DFT results

Task: estimate the the relaxation of a second structure type (r²SCAN) result for tetragonal PdRhP (space group No. 129).
Answer: computed change of the functional's gap to the half-Heusler form 0.00 eV and change of volume to the half-Heusler form 0.9 %